DFT results

| crystal | space group | system | method | remark | result |
|---|---|---|---|---|---|
| scission of surface-bound Ru(CH₂CHCHCH₂)(CO)₃ into surface-bound Ru(CH₂CHCHCH₂)(CO)₂ and CO on Ru(0001) predosed with H to 10.1 atoms/nm² | - | surface cell area 1.59 nm² | harmonic transition-state theory on RPBE//rev-vdW-DF2 | the search may have missed a lower arrangement of the layer; may be too fast, as any rise to the separated fragments isn't counted | common logarithm of the reaction probability per surface collision from the gas phase at 300 °C, layer blocking not included -2.0 |
| luzonite Ga3AlAs4 | P-43m | In on Ga's site, an ordered alloy | r2SCAN with HSE06 band edges | - | single stable charge state of the dopant 0.00 e |